First-principles data

Q: What does DFT-r2SCAN give for BaTm2O4 (Cmcm)?
A: The formation energy per atom is -3.6 eV atom⁻¹.

Task: estimate the r²SCAN, with faces that a learned potential relaxed and DFT didn't result for LiScNiSn (F-43m).
Answer: nanoparticle formation energy ΔE_f at a size of 5 nm, using slab models relaxed only with a machine-learned interatomic potential -0.445 eV atom⁻¹